triclinic ZrICl (space group P1), Cm atomic arrangement
functional: HSE06+D3
calculated bandgap energy: 0.83 eV